formula  symmetry  case  experimental value  functional  remark  result
BiHgCsBr3Cl3  P1, #1  -  -  DFT-LDA  doubtful  direction-averaged hole mass mh (harmonic mean) 8.761 m0
AlCoRhZr  F-43m, #216  -  -  GGA-PBEsol  not the ground state  c12 152.6 GPa; c44 84.28 GPa; largest single-site spin moment (m_max) 0.709 μB; Voigt-Reuss-Hill Poisson ratio ν_VRH 0.343; aggregate compressional wave velocity VP 5.744 km s⁻¹; transverse sound velocity vt of the polycrystalline aggregate 2.808 km s⁻¹
Cs2HgSnSe4  I-4  -  -  r²SCAN  -  direction-averaged hole mass mh (harmonic mean) 0.803 m0
HgCu4  I4/m  +1% uniaxial strain along [110]  -  r²SCAN  -  length of lattice vector c 3.670 Å; mass per unit volume 11.32 g/cm3; mean NN distance 2.567 Å; shortest Cu–neighbor distance in the first coordination shell 2.538 Å; maximum first-shell bond length around copper 2.806 Å; average lateral strain -0.394 %
TiMo2Si2C5  P3m1  -  -  MACE-MPA-0 (machine-learned potential)  -  lowest zone-center optical phonon frequency (negative if imaginary) -77.82 cm-1
Ga2MgTe4  I-4, #82  -  -  PET-OMat-S (machine-learned potential)  -  lowest zone-center optical phonon frequency (negative if imaginary) 55.83 cm-1; isotropic average of the lattice thermal conductivity tensor at 300 K 3.253 W/m-K; lattice thermal conductivity perpendicular to the c axis at 300 K 2.901 W/m-K; κL along the c axis at 300 K 3.957 W/m-K; lattice thermal conductivity (κxx + κyy + κzz)/3 at 300 K with one isotope per element 3.317 W/m-K
InSbV2O8  P2, #3  -  -  AK13  -  electron effective mass m* 2.36 m0
Nb2ReS2Se4  P3m1, #156  -  -  r2SCAN+rVV10  -  calculated electronic band gap 0.00 eV
RuB  P-6m2  -  -  HSE  -  atomic volume 9.9 A^3/atom
CNH6F  R3m  +0.5% biaxial strain in the (0001) plane  -  PBEsol+D3(BJ)  -  atomic volume 8.0 A^3/atom
CGeSi3  R3m, #160  -  -  PET-OMat-S (machine-learned potential)  without LO-TO splitting  highest optical phonon frequency at Γ 752 cm-1
beryllium peroxide  Pa-3, #205  biaxially strained by +2% in the (001) plane  -  r²SCAN  -  εs 20.7
CsHO  Cmc2_1, #36  -  -  r2SCAN-L  -  atomic volume 18.3 A^3/atom
rock-salt rubidium chloride  Fm-3m, #225  -  formation enthalpy = -430.8 kJ/mol, or -2.232 eV/atom (298 K)  RPA@r2SCAN  -  formation energy from the elements -2.24 eV atom⁻¹
ordered La3N2Te0.5S0.5  C2/m, #12  -  -  r²SCAN  -  calculated electronic band gap 0.00 eV
ordered Ba0.5Sr0.5I0.5Cl1.5  R3m, #160  -  -  SevenNet-l3i5 (machine-learned potential)  -  Debye characteristic temperature from elastic data 137.2 K
Ru3Co3Ta2  Fmmm, #69  -  -  optPBE-vdW  -  atomic volume 13.6 A^3/atom
Rh  P63/mmc  +2% biaxial strain in the (0001) plane  -  vdW-DF2  -  DOS near EF (about ±0.2 eV) 1.988 states/eV per atom; average Fermi velocity 3.218 10⁵ m/s; strain energy Es 13.07 meV atom⁻¹; mean biaxial stress (tension positive) 6.612 GPa
ZnMgPtSb  F-43m  -  -  N12  -  DOS near EF (about ±0.2 eV) 0.451 states/eV per atom; average Fermi velocity 7.522 10⁵ m/s
Ga2Al4PNAs4  Cm  +3% shear strain between [001] and [010]  -  DFT-LDA  -  calculated min. direct gap 0.323 eV
AgScBaTe2Se  Cmcm, #63  -  -  GGA-PBEsol  doubtful  relative permittivity εr (electronic contribution, averaged over directions) 10.84; orientationally averaged refractive index in the long-wavelength limit 3.293
AlIr2ZrCa  I-4m2, #119  -  -  r²SCAN  -  resistivity ρ at 300 K 33.8 uOhm cm
Fe2PrSiGe  Cmcm, #63  -  -  PET-OMat-S (machine-learned potential)  -  atomic volume 16.5 A^3/atom
ZrSc2CaO6  R3, #146  -  -  rev-vdW-DF2  -  calculated min. direct gap 4.446 eV
V2CN  P-6m2, #187  -  -  PET-OMat-S (machine-learned potential)  -  atomic volume 10.4 A^3/atom
ZnCd4SSeTe3  Cm  -  -  r²SCAN  -  average distance from the Cd site to its 4 nearest neighbors 2.757 Å
SnWMoS6  Cm  +2% uniaxial strain along [010]  -  rVV10  -  strain energy Es 3.849 meV atom⁻¹; uniaxial stress (+ tensile, − compressive) 2.943 GPa
PbBrI  P2_1/m, #11  biaxially strained by +2% in the (100) plane  -  r2SCAN+rVV10  -  lowest zone-center optical phonon frequency (negative if imaginary) 11.00 cm-1
NiYScSiO6  R3  -  -  HSE  -  total magnetic moment per atom 0.20 Bohr magnetons per atom
chalcopyrite copper gallium disulfide  -  biaxially strained by -0.75% in the (001) plane  -  MS-PBEl  -  strain energy Es 0.750 meV atom⁻¹; mean biaxial stress (tension positive) -0.583 GPa
AuBiOTe  P4/nmm  -  -  GGA-PBEsol  -  c33 99.89 GPa; c44 35.00 GPa; Voigt-Reuss-Hill Poisson ratio ν_VRH 0.308; aggregate compressional wave velocity VP 3.401 km s⁻¹; transverse sound velocity vt of the polycrystalline aggregate 1.792 km s⁻¹; Debye characteristic temperature from elastic data 218.1 K
Pt2Ru  P-3m1, #164  -  -  GGA-PBEsol  -  lowest zone-center optical phonon frequency (negative if imaginary) 78.76 cm-1; basal-plane resistivity due to electron-phonon scattering at 300 K 9.585 uOhm cm; phonon-limited resistivity along the c axis at 300 K 13.01 uOhm cm; electron-phonon mass enhancement parameter λ 0.524; electron mean free path (EMFP) at 300 K 5.547 nm